Calculations on the (210) surface of W2AlB2 (space group P4/mbm) with r2SCAN meta-GGA yield a work function of 4.55 eV.
Calculations on the (010) surface plane of orthorhombic LaHg₂Te (space group Cmcm, orthorhombic) with r2SCAN+rVV10 yield a work function of 3.16 eV.
Calculations on the (170) surface plane of orthorhombic CaPdIn₂ (space group Cmcm, orthorhombic) with r2SCAN meta-GGA yield a work function of 3.41 eV.
With r2SCAN meta-GGA, we obtain for the (001) surface plane of tetragonal Nb₂Te (space group P4/nmm, tetragonal) a work function of 3.88 eV.